First-principles data

Calculations on V_O-H_i in argutite (GeO2) (orthorhombic C_2v center, charge q = +1) with PBEsol at r2SCAN's lattice (remark: the H fills the vacancy) yield a mean distance from H to 2 Ge neighbours (for the defect's H) of 1.857 Å.